We ran PET-OMat-S (machine-learned potential) on Ti12BCSi4 (#189) and found that its energy of formation is -0.6 eV/atom.

When ferric bromide (#148) is calculated with DFT-LDA, the net moment is 1.2 μB/atom.

We ran DFT-LDA on SnGeS2 (#26) (remark: doubtful: it includes the strain energy of another functional's geometry) and found that its energy of formation is -0.5 eV/atom.

When HfZr2N3 (#164) is calculated with GGA-PBE, the lattice constant a is 3.233 Å and the lattice constant c is 7.941 Å.

When a 2D form of 1T-tin(IV) selenide (#164) (1-layer) is calculated with PBE+D3(BJ), the calculated smallest direct gap is 1.105 eV. Experiment gives bulk SnSe2 (CdI2 type (C6), P-3m1) a smallest direct gap of 1.62 eV (direct transition, optical absorption).

When a neutral O vacancy (site 2 of 2) in silicon dioxide (#182) (36-atom supercell, Si-rich conditions) is calculated with GGA-PBEsol, the defect formation energy is 1.1 eV.

We ran GGA-PBEsol on a (110) slab of boron nitride (#216) (9.0 Å slab) and found that its calculated band gap is 2.2 eV. Experiment gives bulk BN (zincblende, F-43m) a band gap of 6.4 eV (300 K, indirect).

We ran PBE0@PBE on germania (#141) and found that its calculated widest gap near the Fermi level is 4.938 eV and its calculated gap between filled and empty levels is 4.938 eV. As measured, GeO2 (amorphous) has an optical gap of 5.63 eV.

When a (001) slab of FeCrSi2 (#4) (9.0 Å slab) is calculated with GGA-PBEsol, the surface energy is 3.0 J/m2.

We ran MACE-MPA-0 (machine-learned potential) on a neutral Li interstitial in MgZn3O4 (P3m1) (32-atom cell, from the pure elements) and found that its defect formation energy is 0.1 eV.

We ran GGA-PBE on RuIr (#187) and found that its density of states within about 0.2 eV of the Fermi level is 0.922 states/eV per atom and its mean Fermi velocity is 5.363 10⁵ m/s.

We ran GGA-PBEsol on substitutional O on the N site (next to 3 Ga and 3 Sc) in ScInGaN3 (#156) (3.7% O substitution) and found that its lattice constant a is 3.163 Å, its lattice constant c is 7.676 Å, its mean distance from the doped site to its 6 nearest neighbours is 2.273 Å and its change in volume per atom is 0.469 %.

When a (0001) slab of D019 Fe3Ge (8.3 Å slab) is calculated with DFT-LDA, the work function is 5.0 eV.

When the (101) surface of Li2PdH4 (I4/mmm) (14.7 Å film) is calculated with PET-OMat-S (machine-learned potential), the surface energy is 0.3 J/m2.

When P substituting for S (site 1 of 6) in HgZnS2 (P3m1) (1 in 18) is calculated with GGA-PBEsol, the substitution energy is 1.5 eV.

We ran GGA-PBEsol on CdMnZnTe3 (Imm2) and found that its calculated band gap is 0.3 eV.

We ran optB86b-vdW on a sheet of Sb4As3Br3 (C2/m) (2 layers) and found that its work function is 5.0 eV.

We ran GGA-PBE on substitutional Fe on the Ni site (site 5 of 5) in Pt3Ni5Si8 (#6) (substitution level 1/10) and found that its density of states within about 0.4 eV of the Fermi level is 0.294 states/eV per atom.

When GeSi3 (#160) (biaxial ε∥ = +4.5% in (0001) ∥ {111}_cubic) is calculated with GGA-PBE, the lattice constant a is 4.096 Å and the lattice constant c is 18.89 Å.

When HfPdBi (I4mm) is calculated with rev-vdW-DF2, the calculated band gap is 0.0 eV.

We ran HSE06@PBE on the (010) surface of Al3P2As (Imm2) (11.8 Å film) and found that its ionization energy is 5.9 eV.

When a 2D form of germanium monoselenide (at an in-plane biaxial strain of -1%) is calculated with HSE03 (remark: doubtful), the electron affinity is 3.1 eV.

When a (0001) slab of InGaO3 (#148) (19.1 Å slab) is calculated with GGA-PBE, the ionization energy is 6.1 eV.

We ran PET-OMat-S (machine-learned potential) on a neutral P-on-N antisite defect (site 1 of 3) in TaNb3PN3 (#6) (relative to the pure elements, supercell of 32 atoms) and found that its defect formation energy is 1.2 eV.